First-principles data

Compound & Symmetry & Method & Polycrystalline transverse sound velocity [km s⁻¹] & Debye temperature from elastic constants [K] \\
\hline
Ba2Ag4Sn3Ge & Amm2 & PET-MAD-S 1.6 (machine-learned potential) & 1.800 & 201.9 \\
Sr4Pd3AuZn4 & No. 6 & DFT-r2SCAN & 1.807 & 213.3 \\
Sc3TiNiPd3 & No. 15 & PET-OMat-S (machine-learned potential) & 2.183 & 284.2 \\
Co3Pt & No. 139 & DFT-PBEsol & 2.912 & 426.2 \\